Formula & Space group & Functional & Remark & Result & measured \\
\hline
tetragonal Ni-Pt-Zn compound Ni2PtZn & I4/mmm & r²SCAN & - & Ni 3d partial density of states at the Fermi level per eV per Ni atom 1.23; Pt 5d partial density of states at the Fermi level per eV per Pt atom 0.70; Zn 3d partial density of states at the Fermi level per eV per Zn atom 0.015 & - \\
orthorhombic Y-Co-Ni compound YCoNi & Imma & r²SCAN & - & average Bader volume of Y 14.6 Å^3; average Bader volume of Co 15.6 Å^3; average Bader volume of Ni 15.9 Å^3 & - \\
(C8H12N2)(C2H2O4) & P-1 & r²SCAN+rVV10 & - & CBM effective mass 4.80 m₀ & - \\
YAuAs2 & Cmce & r²SCAN & - & closest As–As contact distance 2.54 Å; nearest-neighbour Au–As distance 2.71 Å; nearest-neighbour Y–As distance 2.93 Å & - \\
orthorhombic Sc-Ru-Cu-Al compound ScRuCuAl & Pmmm & r²SCAN & - & wavelength at the reflectance minimum 480 nm; dip reflectivity R_dip 42 % & - \\
tetragonal lanthanum magnesium rhodium germanide (LaMgRhGe2) & I-4m2 & r²SCAN & - & second-order elastic constant C11 158 GPa; second-order elastic constant C12 71.1 GPa; second-order elastic constant C13 66.8 GPa; second-order elastic constant C33 171 GPa; second-order elastic constant C44 67.3 GPa; second-order elastic constant C66 57.6 GPa & - \\
V4O5(PO4)2 & P1 & HSE & - & calculated band gap Eg 2.63 eV & - \\
monoclinic KPrC2O6 & C2/c & HSE & 4f levels left out & calculated band gap Eg 6.02 eV & - \\
CaPd5Sb2 & Immm & r²SCAN & - & electric field gradient Vzz at Ca 1.33 ×10²¹ V/m²; quadrupole asymmetry parameter for calcium 0.56; absolute value of eQV_zz/h at the calcium nucleus 1.31 MHz; highest nuclear quadrupole resonance frequency of calcium 0.272 MHz; electric field gradient Vzz at Sb 14.2 ×10²¹ V/m²; quadrupole asymmetry parameter for antimony 0.48 & - \\
chalcopyrite silver indium telluride & - & r²SCAN+rVV10 & - & CBM effective mass 0.08 m₀ & - \\
orthorhombic calcium zinc antimonide (CaZnSb2) & Pnma & r²SCAN+rVV10 & - & wavelength at the reflectance minimum 550 nm; dip reflectivity R_dip 37 % & - \\
monoclinic GeN4H10F6 & P2_1/c & r²SCAN+rVV10 & - & occupation n_1s per H atom 0.4; occupied H 1s band center relative to the valence band maximum -6.34 eV; occupation n_2p per F atom 5.6; occupied F 2p band center relative to the valence band maximum -3.00 eV & - \\
rhombohedral Y8Sb3AsTe4 & R-3m & r²SCAN+rVV10 & - & calculated band gap Eg 0.00 eV & - \\
cubic Fe-Ru-Ga compound Fe2RuGa & F-43m & r²SCAN & - & perceptual lightness L* 82; a* -1; b* coordinate in CIELAB colour space 7; C* (CIELAB color) 7 & - \\
monoclinic palladium aluminum germanide (Pd8Al2Ge) & C2/m & r²SCAN & - & shear modulus G 19.8 GPa; elastic modulus 56.3 GPa; Poisson ratio (ν) 0.42; crystallographic density Dx 9.93 g/cm3; bulk modulus under hydrostatic loading 83.2 GPa; universal anisotropy index A^U 17 & - \\
V3O2F6 & P-1 & r²SCAN+U & - & nearest-neighbour V–O distance 1.74 Å; nearest-neighbour V–F distance 1.90 Å & - \\
monoclinic LaBaAs2Se6 & P2_1/c & r²SCAN+rVV10 & - & absolute value of eQV_zz/h at the lanthanum nucleus 32.2 MHz; highest nuclear quadrupole resonance frequency of lanthanum 6.33 MHz & - \\
rhombohedral CrC3N3H6S6 & R-3 & r²SCAN+rVV10 & - & nearest-neighbour N–H distance 1.01 Å; nearest-neighbour C–N distance 1.32 Å; nearest-neighbour C–S distance 1.71 Å; nearest-neighbour Cr–S distance 2.40 Å & - \\
TaAgAu2 & P4/mmm & r²SCAN & - & ħω_p 6.50 eV; root-mean-square Fermi velocity 7.22 ×10⁵ m/s; electrical resistivity times electron MFP 8.85 ×10⁻¹⁶ Ω m²; ωp,min 5.32 eV; highest plasma frequency ωp in any direction 7.02 eV; ρλ product along the best axis 7.71 ×10⁻¹⁶ Ω m² & - \\
tetragonal ordered SrIn2.5Ga1.5 & P-4m2 & r²SCAN & - & ε2 at 0.5 eV excluding the intraband (Drude) term 62; ε2 at 0.75 eV excluding the intraband (Drude) term 31; ε2 at 1 eV excluding the intraband (Drude) term 26; ε2 at 1.25 eV excluding the intraband (Drude) term 26; ε2 at 1.5 eV excluding the intraband (Drude) term 32; ε2 at 2 eV excluding the intraband (Drude) term 26 & - \\
NaClO4·H2O & C2/c & r²SCAN & - & shear modulus G 7.4 GPa; elastic modulus 19.2 GPa; Poisson ratio (ν) 0.30; crystallographic density Dx 2.15 g/cm3; bulk modulus under hydrostatic loading 15.5 GPa; universal anisotropy index A^U 1.2 & density = 2.02 g/cm³ \\
NdPdSb2 & P4/nmm & r²SCAN & - & B0 72 GPa & - \\
monoclinic thallium tin telluride (Tl2Sn3Te4) & C2/m & r²SCAN+rVV10 & - & g(EF) 0.018 per eV per atom & - \\
Cs2PbI4 & C2/m & r²SCAN+rVV10 & - & mean net atomic charge of Cs from Bader analysis 0.82 e; mean net atomic charge of Pb from Bader analysis 1.02 e; mean net atomic charge of I from Bader analysis -0.66 e & - \\